An O atom (bonded to 3 In and 1 Zn at 1.99 to 2.18 Å) in amorphous In-Ga-Zn oxide (In:Ga:Zn = 3:1:2) (defect-free, quenched sample 5) was studied in r2SCAN with semicore states (remark: such values missed their lab check; a learned potential made the glass; the sign means little, as η is near 1), where its ¹⁷O QCC (C_Q) equals 1.41 MHz.

Within HSE06 on r2SCAN geometries, an O atom (bonded to 1 In, 2 Ga and 1 Zn; 4.00 Å from the defect) at interstitial H (charge -1; as a hydroxyl; nearest metals Zn at 2.2 Å, In at 2.6 Å, Ga at 2.6 Å, In at 2.7 Å and In at 2.8 Å) in a-InGaZnO4 obtained at a quenching rate of 3 K ps⁻¹ (remark: such values missed their lab check; a learned potential made the glass; metals trap two of the electrons, and in HSE06 such forms are almost never as stable as charge +1; includes a lasting rearrangement of the glass) is found to have a ¹⁷O QCC (C_Q) of -2.35 MHz.

An O atom (bonded to 3 In and 1 Zn; 3.95 Å from the defect) at interstitial H (charge -1; as a hydroxyl; nearest metals Ga at 2.4 Å, In at 2.4 Å, Zn at 2.5 Å, Zn at 2.7 Å and In at 3.1 Å) in amorphous mixed oxide of indium, gallium and zinc in the atomic proportions 2:2:1 was studied in r2SCAN (remark: such values missed their lab check; a learned potential made the glass; metals trap two of the electrons, and in HSE06 such forms are almost never as stable as charge +1; includes a lasting rearrangement of the glass), where its ¹⁷O QCC (C_Q) equals -1.45 MHz and its ηQ equals 0.60.

An O atom (bonded to 3 In and 1 Zn; 2.47 Å from the defect) at an O vacancy holding one H (charge +1; as H on metal; the missing O was bonded to 3 In and 1 Zn; nearest metals In at 1.9 Å, In at 2.5 Å, Zn at 2.6 Å, In at 2.7 Å and In at 3.3 Å) in amorphous mixed oxide of indium, gallium and zinc in the atomic proportions 2:1:1 was studied in LAK on r2SCAN geometries (remark: such values missed their lab check; a learned potential made the glass; includes a lasting rearrangement of the glass), where its ¹⁷O QCC (C_Q) equals -3.43 MHz.

An O atom (bonded to 4 In; 2.81 Å from the defect) at interstitial H (charge -1; as a hydroxyl; nearest metals In at 2.5 Å, Zn at 2.6 Å, In at 2.7 Å, In at 2.9 Å and In at 2.9 Å) in amorphous ternary oxide containing indium and zinc in a mole ratio of 2 to 1 was studied in LAK on r2SCAN geometries (remark: such values missed their lab check; a learned potential made the glass; it may ionize in a larger cell; metals trap two of the electrons, and in HSE06 such forms are almost never as stable as charge +1; includes a lasting rearrangement of the glass), where its ¹⁷O QCC (C_Q) equals 1.97 MHz.

An O atom (bonded to 1 In, 1 Ga and 2 Zn; 3.75 Å from the defect) at interstitial H (charge +1; as a hydroxyl; nearest metals Zn at 2.4 Å, Zn at 2.5 Å, Zn at 2.7 Å, Ga at 3.1 Å and Ga at 3.1 Å) in amorphous mixed oxide of indium, gallium and zinc in the atomic proportions 1:2:1 was studied in HSE06 on r2SCAN geometries (remark: such values missed their lab check; a learned potential made the glass), where its ¹⁷O QCC (C_Q) equals -2.01 MHz.

An O atom (bonded to 3 Ga; 3.63 Å from the defect) at interstitial H (charge +1; as a hydroxyl; nearest metals Ga at 2.3 Å, Ga at 2.4 Å, Ga at 2.4 Å, Ga at 2.8 Å and Ga at 3.0 Å) in Ga2O3 (amorphous) was studied in LAK on r2SCAN geometries (remark: such values missed their lab check; a learned potential made the glass), where its ¹⁷O QCC (C_Q) equals -5.39 MHz.

An O atom (bonded to 2 In and 2 Ga; 3.97 Å from the defect) at interstitial H (charge -1; as H on metal; nearest metals In at 1.9 Å, In at 2.2 Å, In at 2.6 Å, In at 3.2 Å and In at 3.3 Å) in amorphous In-Ga-Zn oxide (In:Ga:Zn = 10:1:1) was studied in r2SCAN (remark: such values missed their lab check; a learned potential made the glass; usually not the lowest form at this charge), where its ¹⁷O QCC (C_Q) equals 1.74 MHz and its ηQ equals 0.59.